Calculations on hydrogen in an interstitial position in theta-aluminum oxide (most stable geometry for each charge state) with r2SCAN meta-GGA (remark: not checked against measurements) yield a transition level above valence band (+1/-1) of 3.46 eV, a pressure coefficient of the transition level's height above the valence band (+1/-1) of 10 meV/GPa and a pressure coefficient of the transition level's depth below the conduction band (+1/-1) of 35 meV/GPa. With LAK on r2SCAN geometries, we obtain for 4H-SiC (P63mc) with As on 2.08% of the Si sites (1.0×10²¹ cm⁻³) (periodic array of neutral dopants, site beside 4 C (quasi-cubic), at the undoped r2SCAN lattice, site symmetry 3m, no spin-orbit coupling) (remark: not checked against measurements; another form is close in energy, and other methods may prefer it) a shift on doping of the lowest level into which the conduction band edge splits of -0.130 eV, a spectral weight of the lowest level into which the conduction band edge splits of 24 %, a shift on doping of the second-lowest level into which the conduction band edge splits of -0.061 eV and a spectral weight of the second-lowest level into which the conduction band edge splits of 72 %. Calculations on an In atom (bonded to 4 O and 1 H; to 5 O without the defect; 1.84 Å from the defect) at interstitial H (charge -1; as H on metal; nearest metals Ga at 1.8 Å, In at 1.8 Å, Zn at 2.5 Å, In at 2.8 Å and Ga at 2.8 Å) in amorphous phase of In-Ga-Zn-O with 4:2:3 cation stoichiometry with LAK on r2SCAN geometries (remark: such values missed their lab check, which had only other elements; a learned potential made the glass; usually not the lowest form at this charge) yield a quadrupole coupling C_Q of ¹¹⁵In of 267 MHz. Calculations on one added water molecule (whole or as two hydroxyls) in amorphous InGaZnO4 (cooled at 270 K/ps) (at a site beside a void where it rests at charge 0 as two hydroxyls, with O bonded to Zn at 2.12 Å, In at 2.20 Å, In at 2.26 Å, and O bonded to Zn at 1.92 Å, In at 2.10 Å) with HISS (remark: a learned potential made the glass; not checked against measurements, and a related check on crystals missed; one site in one model; includes a lasting rearrangement of the glass) yield an energy as two hydroxyls less that as the whole molecule of -1.21 eV. With rev-vdW-DF2, we obtain for an ordered monolayer of the alcohol C12H26O (R-OH → RO* + H*, R = dodecyl, H* on a surface anion) on bare m-HfO2(001) surface (2.53 molecules/nm², 2 per cell) (remark: this kind of calculation missed its lab check; such tilts were far too large; includes a rearrangement of the surface) a mean tilt of the tails from the surface normal of 64.5 degrees. Calculations on the etch step (*Si)2(*SiH)SiF + HF(g) → (*Si)2SiF2 + *SiH2 (HF breaking the Si-Si dimer bond; biaxially strained by +2%) on Si(100)-2×1 with the dangling bond of every dimer atom saturated by one H (A_cell = 1.23 nm²) with transition-state theory on HSE06-D3(BJ)//r2SCAN+rVV10 (remark: r2SCAN+rVV10 missed its lab check on barriers) yield a log10 of the rate of crossing the barrier in s⁻¹ (from the gas at 1 Torr, per free site, 25 °C) of -16.5, a log10 of the rate of crossing the barrier in s⁻¹ (from the gas at 1 Torr, per free site, 250 °C) of -8.0, a log10 of the rate of crossing the barrier in s⁻¹ (from the gas at 1 Torr, per free site, 600 °C) of -3.4, a log10 of the rate constant of crossing the barrier in s⁻¹ (from the adsorbed state, 25 °C) of -12.0, a log10 of the rate constant of crossing the barrier in s⁻¹ (from the adsorbed state, 250 °C) of -1.5 and a log10 of the rate constant of crossing the barrier in s⁻¹ (from the adsorbed state, 600 °C) of 4.1. Calculations on a Si atom (bonded to 3 O at 1.63 to 1.64 Å and 1 Si at 2.38 Å; 1.4 Å from the defect's centre; 5.4 Å into the amorphous SiO2 from the interface) at an O vacancy (charge 0; 4.7 Å into the amorphous SiO2 from the interface) in a stack of SiO2-covered Si(110) with HSE06 ΔSCF (remark: atoms' shifts narrowly missed their lab check; one small model of the interface; the frozen core made Si's shifts 12% too large in test molecules; includes this model's interface dipole) yield a core-level Si 2p binding-energy shift (relative to the mean line inside the Si without the defect) of 3.14 eV. Calculations on a free-standing (001) film of 4 cation layers cut from α-PbO2-type (Pbcn) SnO2 (indexed on a 4.7 × 5.7 × 5.2 Å cell, bare) with r2SCAN+rVV10 (remark: not checked against measurements; it may have no barrier to the lower form; only metastable) yield a surface stress along the cell's 4.72 Å edge (positive if tensile) of 2.81 N/m, a surface stress perpendicular to the cell's 4.72 Å edge (positive if tensile) of 2.53 N/m and a magnitude of the shear surface stress along the cell's 4.72 Å edge of 0.00 N/m. With RPBE, we obtain for Cl2 adsorbed on bare Mo(110) (coverage 0.89 per nm², reacted: split into 2 × Cl (on Mo), 1 Cl-Cl bond opened) a shortest bond from adsorbate Cl to surface Mo of 2.53 Å. Calculations on a Ga atom (bonded to 5 O; 3.38 Å from the defect) at interstitial H (charge -1; as a hydroxyl; nearest metals Ga at 2.5 Å, In at 2.7 Å, In at 3.0 Å, In at 3.0 Å and In at 3.3 Å) in amorphous phase of In-Ga-Zn-O with 3:1:1 cation stoichiometry with HSE06 on r2SCAN geometries (remark: such values missed their lab check; a learned potential made the glass; it may ionize in a larger cell; metals trap two of the electrons, and in HSE06 such forms are almost never as stable as charge +1; includes a lasting rearrangement of the glass) yield a quadrupole coupling C_Q of ⁷¹Ga of -11.8 MHz. Calculations on wurtzite GaN with 33.3% Lu on the cation sublattice ((0001) film, +3% epitaxial strain, one Ga32Lu16N48 SQS supercell) with r2SCAN+rVV10 yield an effective coordination number of Ga of 3.9, a mean bond length of Ga of 1.990 Å, an effective coordination number of Lu of 4.1, a mean bond length of Lu of 2.201 Å, an effective coordination number of N of 3.7 and a mean bond length of N of 2.037 Å. Calculations on an M-phase (P21/c) ZrO2 (110) film with 8 layers of metal ions and vacuum on both sides (exchange of one O for 2 Cl on both faces, 1 per face per 39 Å² cell) with r2SCAN+rVV10 (remark: not checked against measurements) yield a surface energy (mean of both faces, relative to the crystal and free HCl and H2O at 0 K) of 0.73 J/m2, an energy relative to the bulk monoclinic (P21/c) phase and free HCl and H2O at 0 K of 220.7 meV per cation, an energy change from the bare film (per O replaced by 2 Cl, taking up HCl and giving off H2O, negative if favorable) of -2.351 eV, a magnitude of the difference between its faces' vacuum levels of 0.00 eV and a change in ionisation energy from the bare film (from the bulk band edge, mean of both faces) of 2.72 eV. With scalar-relativistic LDA, we obtain for an isolated neutral Li–Be atom pair (most stable electronic state found, E = 0 for the dissociated atoms) (remark: not checked against measurements) an interaction energy (0.25 Å apart) of 259.7 eV, an interaction energy (0.3 Å apart) of 184.1 eV, an interaction energy (0.35 Å apart) of 133.1 eV, an interaction energy (0.4 Å apart) of 97.71 eV, an interaction energy (0.45 Å apart) of 72.76 eV and an interaction energy (0.5 Å apart) of 54.96 eV. With r2SCAN+rVV10 with HSE06 band edges, we obtain for interstitial Cr in rhombohedral Bi2Te3 in R-3m (remark: a lower state may be missing; a further charge may be stable; this method missed its lab check) a lowest stable charge of 0.00 e. With r2SCAN+rVV10//rev-vdW-DF2, we obtain for SiI3N(CH3)2 adsorbed on the (110) facet of tetragonal-phase MoSi2 terminated by molybdenum and silicon (remark: the same calculation in rev-vdW-DF2 missed its lab check) an adsorption energy (negative if bound) of -2.75 eV and a formation energy (against CH4(g), NH3(g), SiH4(g), HI(g) and H2(g)) of -3.28 eV. Calculations on the first-formed intermediate of the aqueous etch step in which H2O, with the help of H3PO4, breaks the Si-N bond of Si(NH2)2(OH)-NHSiH3 (a cluster representing silicon nitride) (3 further explicit waters, etchant at 1 mol/L, associative path; at this point: adduct) with B3LYP-D4/C-PCM yield a Si-N distance (bond to the leaving group) of 1.731 Å. Calculations on a carbon substitutional on oxygen in ζ-niobium(V) oxide (site 8f (2 × Nb, mean bond length 1.94 Å)) with DD-RSH-CAM (remark: this charge state isn't settled) yield a distance from the C atom to its nearest neighbour, Nb (charge -2) of 1.83 Å and a displacement of the C atom from the lattice site (charge -2) of 0.35 Å. With dielectric-dependent range-separated hybrid r2SCAN, we obtain for As on N's site in free-standing monolayer h-BN (remark: such values missed their lab check) a transition level above valence band (+1/0) of 0.54 eV, a transition level relative to the vacuum level (+1/0) of -7.30 eV, a transition level above valence band (0/-1) of 7.13 eV and a transition level relative to the vacuum level (0/-1) of -0.71 eV. With scalar-relativistic r2SCAN, we obtain for an isolated neutral Al–Nb atom pair (lowest state identified, spin-unrestricted SCF) a net number of unpaired spins (0.2 Å apart) of 0.00, a net number of unpaired spins (0.25 Å apart) of 0.00, a net number of unpaired spins (0.3 Å apart) of 0.00, a net number of unpaired spins (0.35 Å apart) of 0.00, a net number of unpaired spins (0.4 Å apart) of 0.00 and a net number of unpaired spins (0.45 Å apart) of 0.00. Calculations on a vacancy of C next to a vacancy of Si in 4H-SiC in P63mc (4H polytype, charge -1, spin 1/2, on the quasi-cubic site of C and the quasi-cubic site of Si, about Cs symmetry, nucleus: Si with 4 C at 1.78 to 1.91 Å, 3.69 Å from the atom with the most spin, mean of 2 alike) with DD-PBE0 on HSE06 geometries (remark: the isotropic part lacks core polarization) yield an isotropic ²⁹Si hyperfine coupling a of 5.21 MHz and an axial ²⁹Si hyperfine coupling b (A∥ = a + 2b) of -0.24 MHz. With rev-vdW-DF2, we obtain for the reaction RuO(tmm)* → RuO* + tmm* on Ru(10-15) (tmm: trimethylenemethane) (remark: this method missed its lab check) an activation barrier from the adsorbed reactant of 0.64 eV. With PBEsol on HSE06 geometries, we obtain for a copper substitutional on zinc in zincite (zinc oxide) (charge 0, spin 1/2, about Cs symmetry, nucleus: Cu with 4 O at 1.89 to 2.01 Å, part of the defect and with the most spin) (remark: not checked against measurements; not a gapped ground state in this method; its structure isn't quite that of the measured centre) a quadrupole coupling eQVzz/h of ⁶³Cu of -92.5 MHz. Calculations on an isolated neutral Cs–Pb atom pair (lowest state identified, spin-unrestricted SCF) with scalar-relativistic ωB97M-V (remark: unlike r2SCAN's) yield a net number of unpaired spins (0.9 Å apart) of 3 and a net number of unpaired spins (2.6 Å apart) of 1. Calculations on gaseous Y(MeCp)2 (name: bis(methylcyclopentadienyl)yttrium) with ωB97X-D3(BJ) yield a Hirshfeld charge on the Y atom of 0.32 e, a Hirshfeld charge on each methylcyclopentadienyl ligand of -0.16 e, a Hirshfeld spin population on the Y atom of 0.83 and a Hirshfeld spin population on each methylcyclopentadienyl ligand of 0.08. With scalar-relativistic r2SCAN, we obtain for an isolated neutral He–Sb atom pair (lowest state identified, spin-unrestricted SCF) a net number of unpaired spins (0.35 Å apart) of 1, a net number of unpaired spins (0.4 Å apart) of 1, a net number of unpaired spins (0.45 Å apart) of 1, a net number of unpaired spins (0.5 Å apart) of 1, a net number of unpaired spins (0.6 Å apart) of 1 and a net number of unpaired spins (0.7 Å apart) of 1. With optB88-vdW//r2SCAN+rVV10, we obtain for the reaction Ru(tmm)(CO)3 → Ru(tmm)(CO)2* + CO* (Ru(tmm)(CO)3 = tricarbonyl(trimethylenemethane)ruthenium) at a full inhibitor layer of acetylacetone (enol) (bound by Hacac → C5H7O2* + H*; 2.6 per nm²), less one molecule per cell, on clean C54-TiSi2(001) (in-plane cell area 1.57 nm²) (remark: not checked against measurements; from a constrained structure, not a true saddle; the inhibitors move aside, over an unknown barrier; the slab has a lower form) a transition-state energy (relative to the separated reactants) of -1.38 eV, an activation barrier (from the adsorbed state) of 0.14 eV and a shift of the transition-state energy by the inhibitor (inhibited less uninhibited surface, each at its best site) of 0.80 eV. With r2SCAN+rVV10, we obtain for a t-Hf0.5Zr0.5O2 (100) slab in vacuum (P42/nmc, 8 cation layers) (hkl for a 3.6 × 3.6 × 5.2 Å cell, Hf/Zr planes alternating, 2 × (O → 2 F) per face per 37 Å²) (remark: not checked against measurements; it may have no barrier to the lower form; only metastable) a surface stress along the cell's 5.18 Å edge (positive if tensile) of -0.45 N/m, a surface stress perpendicular to the cell's 5.18 Å edge (positive if tensile) of 0.46 N/m and a magnitude of the shear surface stress along the cell's 5.18 Å edge of 0.01 N/m. With GGA-PBEsol, we obtain for pseudomorphic Pt on clean TiN(100) (remark: the same calculation in r2SCAN+rVV10 missed its lab check on wetting; the program warned about an electronic state) a binding energy per atom of the first monolayer against free atoms (positive if bound) of 5.31 eV. Calculations on a Ga atom (bonded to 4 O at 1.84 to 1.95 Å) in amorphous phase of In-Ga-Zn-O with 2:2:1 cation stoichiometry (melt-quench model no. 7, without defects) with r2SCAN meta-GGA (remark: such values missed their lab check; a learned potential made the glass) yield a quadrupole coupling C_Q of ⁷¹Ga of 18.0 MHz and a field-gradient asymmetry η of 0.84. With r2SCAN-D4/SMD//B3LYP-D4, we obtain for aqueous-phase scission of the germanium–oxygen bond in Ge(OH)3-OGe(OH)3 (a molecular model for GeO2) by H2O2 (whose oxygen–oxygen bond stays intact) (associative pathway, 3 additional explicit waters, etchant concentration 1 mol/L) (remark: this method missed its lab check) a Gibbs energy of the reactant complex relative to the separated reactants (25 °C) of 2.5 kJ/mol, a Gibbs energy of the first intermediate relative to the separated reactants (adduct, 25 °C) of 25.3 kJ/mol, a Gibbs energy of the second intermediate relative to the separated reactants (adduct, 25 °C) of 29.5 kJ/mol, a Gibbs energy of the third transition state relative to the separated reactants (Ge-O breaks, 25 °C) of 34.8 kJ/mol and a Gibbs energy of the product complex relative to the separated reactants (25 °C) of 22.5 kJ/mol. Calculations on H_i in a-In-Zn-O (In:Zn = 2:1) (site average, O bonded to 3×In + 1×Zn) with r2SCAN meta-GGA (remark: a learned potential made the glass; not checked against measurements) yield an energy relative to the average O site (charge +1) of 0.08 eV. With PBEsol on rescaled r2SCAN geometries, we obtain for a substrate-free layer, 0.67 nm thick, parallel to the (110) plane of tungsten in Im-3m (3 layers of atoms, upper face decorated with ordered oxygen adatoms at an areal density of 7 nm⁻²) a density of states at the Fermi level (per atom of the conductor) of 0.791 states/(eV atom).